Cs2Pd3F12 (space group P-4m2) by r²SCAN -> magnetic moment 0.0 μB per atom